DFT results

PBEsol predicts that orthorhombic MoIn2SbO8 in Cmmm (remark: not the ground state) has a polycrystalline shear modulus in the Voigt-Reuss-Hill approximation of 78.65 GPa, an E_VRH of 205.9 GPa, a maximum site-projected spin moment of 0.498 μB, a ν (Hill average) of 0.309, a polycrystalline longitudinal sound velocity of 6.607 km s⁻¹ and a transverse sound velocity vt of the polycrystalline aggregate of 3.473 km s⁻¹.
PBEsol predicts that tetragonal Ni3Pd in I4/mmm has a B0 of 219 GPa.
PBEsol gives Sr2La2O2Te3 in C2/m an enthalpy of formation of -2.25 eV per atom.
optB88-vdW predicts that trigonal ZrTaN2 in P-3m1 has a lowest zone-centre optic mode frequency (negative when imaginary) of 144.6 cm⁻¹.
MACE-MPA-0 (machine-learned potential) gives orthorhombic CoB (cobalt monoboride) in Pnma (biaxially strained by +3% in the (010) plane, cell otherwise fixed) a strain energy per atom of 24.06 meV per atom and an average in-plane stress (tensile positive) of 15.38 GPa.
GLLB-SC predicts that CsHSe in I4mm has an electron effective mass of 0.47 m_0.
HSE06 predicts that monoclinic TaWAl2 in Pm (remark: without LO-TO splitting) has a maximum zone-center phonon frequency (no LO-TO splitting) of 374 cm⁻¹.
rMS-RPBEl gives trigonal Sr3Al2MoO9 in P-3m1 a cell volume per atom of 11.7 Å³/atom.